According to GGA-PBEsol, AlGa6Sb7 (space group Imm2, no. 44) (biaxially strained by +0.5% in the (001) plane) has an energy relative to the unstrained cell of 0.316 meV/atom and a mean in-plane stress, positive in tension of 0.410 GPa.
According to r2SCAN meta-GGA, tetragonal zirconium oxysulfide (biaxially strained by +2% in the (001) plane) (remark: without LO-TO splitting) has a top optical phonon of 543 cm-1.
At the DFT-LDA level, TiPbO4 (space group Cmmm, no. 65) shows a volume of 12 Å³/atom.
According to RPBE, Al2BiLaO6 (space group Fm-3m, no. 225) (at the lattice parameters of LaLuAl2O6) (remark: doubtful) has a hole mass (harmonic mean over directions) of 1.314 m_e.
At the GGA-PBEsol level, TiNbSr2O6 (space group P4/mmm, no. 123) (+1% [001] uniaxial strain) shows a volume of 13 Å³/atom.
According to GGA-PBE, a 2D sheet of antimony telluride has a lowest optical phonon at the zone centre (negative if imaginary) of 44.40 cm⁻¹.
At the rev-vdW-DF2 level, TaNbW2S8 (space group P-6m2) shows a volume of 19 Å³/atom.
At the r2SCAN meta-GGA level, NiPtSi2 (space group Pmc2_1, no. 26) (pressurized to 15 GPa) shows a lowest optical phonon at the zone centre (negative if imaginary) of 91.58 cm⁻¹.
At the GGA-PBEsol level, AlGaB2N4 (space group Cm, no. 8) (biaxially strained by -2.4% in the (001) plane) shows a lattice constant a of 10.26 Å, a lattice constant b of 2.759 Å, a lattice constant c of 5.032 Å, a density of 4.541 g/cm³, a mean distance to the nearest neighbour of 1.650 Å and a shortest distance from N to its first shell of neighbours of 1.520 Å.
According to rev-vdW-DF2, PtZnO2 (space group P4/nmm) (-2.25% biaxial strain in the (001) plane, other dimensions held) (remark: doubtful) has a hole mass (harmonic mean over directions) of 0.363 m_e.
According to PBE+U, VCdLiF6 (space group P-31c, no. 163) has a volume of 13 Å³/atom.
According to GGA-PBE, cesium dihydrogen phosphate (space group P2_1/m, no. 11) (biaxially strained by +1.5% in the (001) plane) has a mean electron mass of 0.49 m_e.